Simulation summary

Task: estimate the r²SCAN+rVV10 result for Ti-doped polar orthorhombic ZrO₂ (Pca2₁) with Ti on 12.5% of cation sites (in-plane lattice fixed to the polar phase's (111) plane at +2% biaxial strain, most stable orientation of this phase, one Zr₂₈Ti₄O₆₄ special quasirandom structure) (remark: the best-oriented polar phase is strongly distorted).
Answer: mean Bader charge of Ti 2.36 e, mean Bader charge of Zr 2.69 e and mean Bader charge of O -1.32 e